Simulation summary

When the reaction P-O + HCl → P-Cl + H-O of one molecule with one P-O bond in PSG with a 1:8 P:Si atomic ratio (modeled as Si32P4O74) (at one 1.58 Å bond picked for a low transition state, with the attacked P bonded to 4 O, and the leaving O to 1 P and 1 Si at an angle of 137° to the bond) is calculated with r2SCAN+rVV10 (remark: this method missed its lab check on reaction energies; the glass is a bond-switching model), the energy change on reaction, starting from the free gas and the gas-free glass (negative when favoured) is -0.04 eV.

When the reaction cyclo[CH(SiH3)CHCHCHCH]* → cyclo[CH(SiH2)CHCHCHCH]* + H* on Si-terminated TiSi(210) (axes b < c < a) is calculated with RPBE//rev-vdW-DF2 (remark: not checked against measurements), the reaction energy for separately adsorbed reactants and products is 0.01 eV.

When a Ga atom (bonded to 5 O; 3.99 Å from the defect) at an O vacancy (charge 0; the missing O was bonded to 3 Ga; nearest metals Ga at 1.4 Å, Ga at 1.5 Å, Ga at 2.3 Å, Ga at 2.7 Å and Ga at 3.4 Å) in a-InGaO (In:Ga = 1:5) is calculated with DFT-r2SCAN (remark: not checked against measurements; a learned potential made the glass; includes a lasting rearrangement of the glass; with the core hole its sign may differ), the initial-state Ga 1s core-level binding energy shift relative to the Ga average in the defect-free film is -0.42 eV and the Ga 1s BE shift (initial state only, same atom, defective minus pristine) is 0.00 eV.

When a substitutional As impurity at the C site (AsC) in monoclinic B4C (boron carbide) in Cm (on the 2a site with 6 B neighbours at a mean 1.74 Å, in the growth that favours it most, with chemical potentials relative to the elements of -0.51 eV for As and 0 eV for C) is calculated with r2SCAN with HSE06 band edges (remark: not converged with the cell's size; not checked against measurements), the defect formation energy at the valence band maximum (q = +1) is 1.64 eV, the defect formation energy at the valence band maximum (q = 0) is 4.91 eV, the defect formation energy at the valence band maximum (q = -1) is 7.98 eV and the defect formation enthalpy with the Fermi energy at midgap is 3.54 eV.

When the perfect screw dislocation in C in Fd-3m (Burgers vector 1/2⟨110⟩, line along ⟨110⟩, lowest core structure found, dipole array with cores 10 Å apart) is calculated with DFT-r2SCAN (remark: the same calculation in HSE06 missed its lab check), the highest occupied electronic state referenced to the bulk valence band edge (bulk Eg = 4.38 eV) is 0.03 eV and the lowest unoccupied level relative to the bulk VBM (bulk band gap 4.38 eV) is 3.66 eV.

We ran scalar-relativistic r2SCAN on an isolated pair of neutral Y and Xe atoms (lowest electronic state found, spin-unrestricted) and found that its ⟨S²⟩(R = 0.35 Å) is 3.76, its ⟨S²⟩(R = 0.4 Å) is 0.76, its ⟨S²⟩(R = 0.45 Å) is 0.76, its ⟨S²⟩(R = 0.5 Å) is 3.89, its ⟨S²⟩(R = 0.6 Å) is 0.77 and its ⟨S²⟩(R = 0.7 Å) is 0.76.

When the N-for-O substitution in amorphous In-Ga oxide with 3 In to every 1 Ga is calculated with DFT-r2SCAN (remark: a learned potential made the glass; not checked against measurements, and a related check on crystals missed; a single hole may be bound too weakly), the standard deviation of the ε(+1/0) transition level across defect sites is 0.28 eV, the standard deviation of the ε(0/-1) transition level across defect sites is 0.35 eV, the intersite standard deviation of the height of the (+1/0) level above the top of the valence band is 0.28 eV and the intersite standard deviation of the height of the (0/-1) level above the top of the valence band is 0.37 eV.

When OH-bearing a-Al2O3 + 3.6 HF(ads)/nm² in a rearranged geometry (1.11 nm² cell) is calculated with HSE06//r2SCAN+rVV10 (remark: a rebuilt layer, which a real surface needn't reach; one patch of a glass that a learned potential made), the vacuum level shift relative to the unmodified surface, referenced to the electrostatic potential deep in the slab is 0.22 eV.

We ran RPBE//r2SCAN+rVV10 on the reaction O-H* + O-Si(SiCl3)Cl2* → (O)2Si(SiCl3)Cl* + HCl (later ligand exchange; following O-H* + Si2Cl6 → O-Si(SiCl3)Cl2* + HCl; the grafted Si is bonded to one O of the surface; SiCl3 = trichlorosilyl) on a-SiO2 with 4.1 OH/nm² (1.45 nm² cell) (remark: not checked against measurements; one patch of a glass that a learned potential made) and found that its E_rxn to the isolated products, best site sampled is 0.38 eV.

When YPdZn in P-62m (r2SCAN structure) is calculated with r2SCAN + SOC + Boltzmann transport with a constant mean free path (remark: the same calculation in r2SCAN missed its lab check; so anisotropic that a polycrystal's value can lie far from the mean), the effective carrier density derived from the magnitude of the averaged Hall coefficient at 295 K is 5.20 ×10²² cm⁻³ and the 295 K Hall mobility per nm of MFP is 0.825 cm²/(V s).

When CHCC(ads) → CH(ads) + C2(ads) on Al-terminated theta-CuAl2(001) is calculated with harmonic transition-state theory on rev-vdW-DF2 (remark: this method missed its lab check on barriers; the surface itself rearranges), the log10(kf/s⁻¹) at 200 °C is -0.1, the log10(kf/s⁻¹) at 300 °C is 2.2 and the log10(kf/s⁻¹) at 400 °C is 3.8.

When F interstitial in amorphous Ga-Zn-O (Ga:Zn = 1:5) (at a site where it rests at charge -1 as a fluoride ion, with F bonded to Ga at 1.99 Å, Zn at 2.05 Å, Zn at 2.27 Å, Fermi level at the conduction band minimum, against ½F2) is calculated with DFT-HSE06 (remark: a learned potential made the glass; not checked against measurements; one site in one model), the defect formation energy, q = -1 is -3.55 eV.

When a surface Ru atom (bonded to H and 9 Ru, and to Si of the adsorbate; 1.1 Å below the adsorbate-free surface's top heavy atom) beside intact adsorbed SiH3 on O-precovered Ru(0001) (0.25 ML, hcp sites, 2×2) (coverage 0.99 per nm²) is calculated with r2SCAN ΔSCF on r2SCAN+rVV10 geometries (remark: its lab check passed, but had no case like this; at best metastable, as a reacted form is lower), the Ru 3d5/2 core-level binding energy (CLBE, Fermi-level reference, aligned to one measured peak) is 279.66 eV, the Ru 3d5/2 BE shift from the substrate signal is -0.33 eV, the Ru 3d5/2 CLS in the initial-state approximation, relative to the substrate peak is -0.39 eV and the Ru 3d5/2 core-level shift from the substrate line (final-state part only) is 0.06 eV.

When rutile TiO2 ((110) film clamped to the lattice of RhO2, space group Cmm2) is calculated with DFT-PBEsol (remark: not checked against measurements), the energy of the strained cell relative to the stress-free cell is 70.7 meV per formula unit, the average in-plane stress (tensile positive) is 2.3 GPa, the in-plane misfit strain from the basal lattice constant (tensile positive) is -2.74 % and the in-plane strain ε∥ applied via c (> 0 for tension) is 4.78 %.

When an O atom (bonded to 1 In and 2 Ga; 3.64 Å from the defect) at interstitial H (charge +1; as a hydroxyl; nearest metals Ga at 2.5 Å, Ga at 2.5 Å, Zn at 2.6 Å, In at 2.9 Å and In at 3.2 Å) in underdense amorphous InGaZnO4 of density 4.75 g/cm³ is calculated with LAK on r2SCAN geometries (remark: such values missed their lab check; a learned potential made the glass; the structure isn't a minimum in HSE06), the ¹⁷O quadrupolar coupling constant C_Q is 4.54 MHz.

We ran rev-vdW-DF2//r2SCAN+rVV10 on the etch step (*Ge)(*Si)SiCl2 + HCl(g) → (*Si)SiCl3 + *GeH (HCl breaking the Si-Ge back bond; once the site has reacted with 1 Cl2) on Si0.5Ge0.5(100)-(2×1) slab with every dimer atom bonded to a single Cl (1.22 nm² cell) (remark: not checked against measurements; includes the strain of a crowded layer; one random arrangement of the alloy; other bonds change too) and found that its ΔE from the separated reactants to the product is 0.40 eV.